According to RPBE, hcp-Ru STGB (10-11)[1-210] with W solute (Γ = 1/0.66 atoms/nm²) (remark: the same calculation in r2SCAN missed its lab check) has a min E_seg vs. substitutional solute in bulk Ru (E_seg < 0: segregation favored) of -0.19 eV. At the r2SCAN level, Cu at the coincidence boundary between Ru (0001) and 3C-SiC (111) terminated by Si (most compressed Ru site, solute density 1/0.76 nm⁻², coincidence cell 4:3, twist 30°, ε(SiC) = 1.4%, 1.4%) (remark: not checked against measurements; an idealized interface, with no sites tried inside the SiC) shows a segregation energy ΔE_seg from a bulk Ru substitutional site (negative if bound) of -0.09 eV.